ordered GaAs0.5P0.5 (Cm), (010) slab, 11.7-Å-thick slab by HSE06@PBE -> calculated minimum direct energy gap 2.254 eV; vs experimental value: GaAs0.5P0.5 (alloy, F-43m): smallest direct gap 2.04 eV (polycrystal, 1e+17 carriers per cm³, 300 K, electroreflectance)
ordered InSe0.5S0.5 (P-3m1) by PET-OMat-S+D3(BJ) (machine-learned potential) -> elastic modulus C44 11.86 GPa
h-MgO (P63/mmc), (10-10) surface, 15.1 Å film by LDA -> EA 2.5 eV; vs experimental value: MgO (Fm-3m): electron affinity 0.85 eV
NiSi, (001) film, about 11 Å thick, with Al for the outermost Si by LDA -> density of electronic states g(E) within roughly 0.2 eV on either side of the Fermi level 0.360 states/eV per atom
CuAuSb2 (P-3m1), (10-10) slab, 7.4-Å-thick slab by PBEsol -> workfunction 4.3 eV
Sc4PdPtCd2Zn4 (Cm) by PBE+rVV10L (remark: doubtful: it includes the strain energy of another functional's geometry) -> formation energy -0.5 eV per atom
ScGa2N3 (P63mc), V_Ga^{0} defect (site 1 of 2), supercell of 48 atoms by PBE -> mean radial displacement of the defect's first coordination shell (positive outward) 0.228 Å, maximum host-atom displacement Δr_max 0.235 Å
ScYCl6 (R3) by PBE (remark: doubtful) -> electron band mass 3.92 m0
C15 Fe2Lu (Fd-3m), Sc_Lu defect, 25% Sc-doped by PBEsol -> density of electronic states g(E) within roughly 0.4 eV on either side of the Fermi level 0.913 states/eV per atom, DOS spin polarization near EF -1.37 %, net spin magnetic moment per cell 11.71 Bohr magnetons, largest atomic spin magnetic moment 1.759 Bohr magnetons
Mn3Ca2O8 (C2/m) by PBEsol (remark: not the ground state) -> mean bond length at the Mn site for 6-fold coordination 1.902 Å
rock-salt HfC (Fm-3m), (110) surface, 9.7 Å film by MS2 (remark: doubtful: it includes the strain energy of another functional's geometry) -> surface energy γ 4.0 J/m²; vs experimental value: HfC (phase not stated): mean surface energy 2.13 J/m² (1723 K, multiphase equilibrium)
Mg4ZnO5 (Immm) by PBEsol -> volume 9 Å³/atom
Ru2NbTi (P4/mmm), (110) slab, 6.5-Å-thick slab by PW91 (remark: doubtful: it includes the strain energy of another functional's geometry) -> surface energy γ 2.2 J/m²
FeSi-type RuSi (P213) by PBE (remark: doubtful: it includes the strain energy of another functional's geometry) -> formation energy -0.6 eV per atom; vs experimental value: RuSi (phase not stated): formation enthalpy -84.5 kJ/mol (298 K)
Pt2GeSi (Pmc21) by LAK (remark: doubtful: it includes the strain energy of another functional's geometry) -> formation energy -0.5 eV per atom
CuS2 (Pa-3), O_i^{0} defect, 24-site supercell, μ_S at the S-rich limit by PBE -> ΔEf -0.1 eV